DFT results

compound  symmetry  case  functional  lowest optical phonon at the zone centre (negative if imaginary) [cm⁻¹]
hexagonal LiRh  P-6m2  -3% biaxial (0001) strain at constant perpendicular cell length  LDA  184.1